amorphous indium-gallium oxide (1:5 In:Ga), Ga atom (bonded to 4 O; 3.86 Å from the defect) at an O vacancy holding one H (charge -1; as H on metal; the missing O was bonded to 3 Ga; nearest metals Ga at 1.8 Å, Ga at 1.9 Å, Ga at 2.2 Å, Ga at 3.3 Å and Ga at 3.9 Å) by r2SCAN (remark: such values missed their lab check; a learned potential made the glass; metals trap two of the electrons, and in HSE06 such forms are almost never as stable as charge +1) → quadrupole coupling C_Q of ⁷¹Ga -14.7 MHz, field-gradient asymmetry η 0.25
amorphous In-Ga-Zn-O (In:Ga:Zn = 1:3:2), Ga atom (bonded to 5 O; 3.72 Å from the defect) at interstitial H (charge -1; as a hydroxyl; nearest metals Ga at 2.4 Å, Zn at 2.5 Å, In at 3.1 Å, Ga at 3.4 Å and Zn at 3.7 Å) by HSE06 on r²SCAN geometries (remark: such values missed their lab check; a learned potential made the glass; it may ionize in a larger cell; metals trap two of the electrons, and in HSE06 such forms are almost never as stable as charge +1) → quadrupole coupling C_Q of ⁷¹Ga -20.0 MHz